Computed values

At the r2SCAN meta-GGA level, Sc4AsSe4 [I4/m] shows a V/N of 22.5 Å^3/atom.
At the r2SCAN meta-GGA level, the (201) surface of V6ReGa [No. 200] shows an E_surf of 2.99 J/m².